We ran r²SCAN + SOC on Cs2H6O6Pb (R-3) and found that its r2SCAN Eg w/ SOC is 2.86 eV.

We ran r2SCAN on the 121Sb Mössbauer spectrum of Ag2Sb (C2/m) and found that its Sb Mössbauer isomer shift with respect to InSb is -2.64 mm/s, its quadrupolar coupling constant at the Sb nucleus is -3.64 mm/s, its electric field gradient Vzz at Sb is 8.29 ×10²¹ V/m² and its η of the EFG at Sb is 0.50.